Calculated properties

Ir(100) with subsurface interstitial P, 1.7 P atoms/nm², lowest-energy site 2.15–4.3 Å below the surface by BEEF-vdW on rescaled rev-vdW-DF2 geometries (remark: the same calculation in rev-vdW-DF2 missed its lab check on pure metals; the real surface reconstructs, unlike this one; a host atom moved far off its site; reference state: not fully relaxed) → energy relative to the P adatom 4.30 eV